According to rev-vdW-DF2, SiHI2 adsorbed on Si-terminated tetragonal WSi2(112) precovered with 6.4 Br per nm² (1.24 nm² cell) (remark: the surface itself rearranges; the layer rearranges into a higher form than its reference, and a lower one may exist; the layer has a lower arrangement that the search missed) has a shortest bond from adsorbate Si to surface Si of 2.41 Å, a longest I-Si bond length within the adsorbate of 2.47 Å and a Si-H bond length within the adsorbate of 1.50 Å.